Computed values

Task: estimate the rev-vdW-DF2 result for W in place of one Si atom 4.2 Å below the Si-terminated TaSi2(10-12) surface (remark: this method missed its lab check on pure metals).
Answer: substitution energy E_sub (W on the Si site, elemental solid reference states) 2.33 eV

Q: What does r2SCAN give for an O atom (bonded to 3 In and 1 Zn; 3.44 Å from the defect) at an O vacancy (charge 0; the missing O was bonded to 3 In; nearest metals In at 1.5 Å, In at 1.9 Å, In at 2.9 Å, In at 3.5 Å and In at 3.7 Å) in amorphous In-Ga-Zn-O (In:Ga:Zn = 4:1:1) (remark: such values missed their lab check; a learned potential made the glass; the structure isn't a minimum in HSE06)?
A: The ¹⁷O quadrupole coupling C_Q (eQV_zz/h) is 1.74 MHz and the η_Q is 0.33.

Task: estimate the r2SCAN+rVV10 result for the band of the scissor of BH2 bonded to Si (one mode per cell) at the reacting site after the step BH3(g) → BH2* + H* (at two bonded surface atoms (bare Si and bare Si)) on otherwise H-covered Si(110) (1.3 nm² cell) (remark: the product may have lower forms).
Answer: harmonic vibrational frequency 1128 cm^-1 and harmonic wavenumber after deuteration (H → D) 863 cm^-1

Task: estimate the transition-state theory on optB88-vdW//r2SCAN+rVV10 result for HfCl4 adsorbed on a full inhibitor layer of methanesulfonic acid (bound by MeSO3H + OH* → CH3SO3* + H2O; 3.4 per nm²), less one molecule per cell, on amorphous SiO2 with 4.1 OH/nm² (in-plane cell area 1.45 nm²) (remark: not checked against measurements; one patch of a glass that a learned potential made; the slab has a lower form; with estimated vibrations).
Answer: Arrhenius E_a for molecular desorption at 250 °C 1.15 eV, log10 k_des (k_des in s⁻¹) for desorption of the intact molecule at 150 °C 4.1, log10 k_des (k_des in s⁻¹) for desorption of the intact molecule at 250 °C 6.8 and log10 k_des (k_des in s⁻¹) for desorption of the intact molecule at 350 °C 8.6

Q: What does ωB97M-V//ωB97X-D3(BJ) give for the gas-phase ion-pair formation e⁻ + In(OiPr)3 → In(OiPr)2⁻ + OiPr⁺ (rearranged) + e⁻ (remark: not checked against measurements)?
A: The 0 K thermochemical limit for the reaction is 6.06 eV.

Q: What does optB88-vdW//rev-vdW-DF2 give for CN on the mixed aluminum/cobalt-terminated CoAl (110) surface (remark: the same calculation in rev-vdW-DF2 missed its lab check)?
A: The formation energy referenced to gas-phase CH4, NH3 and H2 is 1.58 eV.

Q: What does optB88-vdW//rev-vdW-DF2 give for HCOO on Pt(111) (slab cell with a surface area of 1.29 nm²)?
A: The Ē_f per adsorbate (θ = 7.8 nm⁻², zero of energy: H2O(g), CH4(g), H2(g)) is 1.67 eV, the Ē_f per adsorbate (θ = 8.6 nm⁻², zero of energy: H2O(g), CH4(g), H2(g)) is 1.85 eV and the Ē_f per adsorbate (θ = 9.3 nm⁻², zero of energy: H2O(g), CH4(g), H2(g)) is 2.06 eV.

Q: What does DD-PBE0 on HSE06 geometries give for the V_O–Al_Hf pair in monoclinic hafnia in P21/c (charge +2, spin 1/2, on the O site with 3 Hf at a mean 2.08 Å, about C1 symmetry, nucleus: Hf with 7 O at 2.03 to 2.26 Å, 4.32 Å from the atom with the most spin)?
A: The N↑ − N↓ in the atom's Voronoi cell is 0.003 electrons.

Q: What does LAK on r2SCAN geometries give for a Ga atom (bonded to 4 O; 2.60 Å from the defect) at interstitial H (charge +1; as a hydroxyl; nearest metals Ga at 2.4 Å, Ga at 2.6 Å, In at 2.8 Å, Zn at 3.1 Å and In at 3.3 Å) in amorphous In-Ga-Zn-O (In:Ga:Zn = 1:1:2) (remark: such values missed their lab check; a learned potential made the glass)?
A: The C_Q(⁷¹Ga) is -18.9 MHz.

Task: estimate the B2GP-PLYP-D3(BJ)//ωB97X-D3(BJ) result for the gas-phase dissociative ionization e⁻ + As(NMe2)2 → As(NMe2)⁺ + NMe2 + 2 e⁻ (remark: not checked against measurements; spin-contaminated).
Answer: 0 K thermochemical limit for the reaction 9.18 eV

Task: estimate the ωB97X-D3(BJ) result for gaseous SiHCl⁺ (doublet, cation of: chlorosilylene).
Answer: zero-point energy E_ZP 0.214 eV

Task: estimate the HSE06 result for interstitial Li inside the layer in free-standing monolayer 2H-WSe2 (remark: the same atoms are lower as another defect; such sites, shapes and spins missed their lab check).
Answer: Bader net charge on lithium in charge state -2 0.79 e